Computed values

compound; case; theory; remark; result
amorphous Si4O5N2; reaction Si-N + HCl → Si-Cl + H-N of one molecule with one Si-N bond, at one 1.73 Å bond picked as typical, with the attacked Si bonded to 2 O and 2 N, and the leaving N to 3 Si at angles of 107° and 129° to the bond; rev-vdW-DF2 on r2SCAN+rVV10 geometries; "barely checked against measurements; a learned potential made the glass; probably about 0.2 eV too low, to judge by coupled cluster on molecules; the attacked bond doesn't fully break"; "saddle-point energy (isolated molecule + pristine glass taken as zero) 1.45 eV; E_act with respect to the molecule's most favorable state next to the bond 1.89 eV"
diamond cubic silicon; defect pair of Al on a lattice site and O in an interstitial position (Al_Si–O_i), total magnetic moment 0 μB for q = +1 and 1 μB for q = 0; DD-r2SCAN; "one charge is never the lowest (negative U); one vibration describes it poorly; from an extrapolated curve; such values missed their lab check"; "Huang-Rhys parameter for charge state +1, from the relaxed geometry of charge state 0 16; Huang-Rhys parameter for charge state 0, from the relaxed geometry of charge state +1 44"
a-In–Ga–Zn–O with cation ratio In:Ga:Zn = 3:2:1; "O atom (bonded to 2 In and 2 Zn; 3.87 Å from the defect) at an O vacancy (charge +2; the missing O was bonded to 1 In, 1 Ga and 1 Zn; nearest metals In at 2.2 Å, Ga at 2.5 Å, Zn at 2.7 Å, Zn at 2.7 Å and In at 3.5 Å)"; HSE06 on r2SCAN geometries; "such values missed their lab check; a learned potential made the glass"; oxygen-17 quadrupolar coupling C_Q -3.32 MHz
Sc-substituted polar orthorhombic HfO2 with Sc on 12.5% of cation sites and 3.12% of the O sites vacant to compensate it; epitaxially strained to the (111) plane of the polar phase at +2% biaxial strain, in its own lowest-energy orientation, single Hf28Sc4O62 SQS; r2SCAN+rVV10; not checked against measurements; "smallest pseudocubic lattice constant 5.061 angstrom; bpc (apc ≤ bpc ≤ cpc) 5.095 angstrom; longest pseudocubic lattice parameter 5.244 angstrom"